DFT results

Within r²SCAN+rVV10//rev-vdW-DF2, dissociation of adsorbed N2 into 2 adsorbed N atoms on Ru(0001) at an O precoverage of 11.8 nm⁻² (lateral cell area: 1.02 nm²) (remark: the same calculation in rev-vdW-DF2 missed its lab check on clean surfaces' barriers) is found to have an activation energy (Ea) relative to the adsorbed reactant state of 3.21 eV, a reverse reaction barrier with respect to separately adsorbed products of 2.21 eV, an energy of the activated complex relative to the reactant in the gas phase of 2.80 eV and a transition-state destabilisation relative to the clean surface, both energies referenced to the gas (positive = less stable) of 2.19 eV.

Within rev-vdW-DF2, the H-transfer step from adsorbed CCHCHCHC to the Mo(110) surface, CCHCHCHC* → CCHCHCC* + H* (remark: this method missed its lab check) is found to have an activation energy (Ea) relative to the adsorbed reactant state of 0.60 eV.

the reaction Rh(acac)3* → Rh(CH3C(O)CHC(CH2)O)(acac)2* + H* on Rh(111) precovered with 1.3 acac per nm² (1.57 nm² cell, acac: acetylacetonate) was studied in rev-vdW-DF2 (remark: this method missed its lab check on clean surfaces' barriers), where its activation energy (Ea) relative to the adsorbed reactant state equals 0.39 eV and its transition-state destabilisation relative to the clean surface, both energies referenced to the gas (positive = less stable) equals 0.61 eV.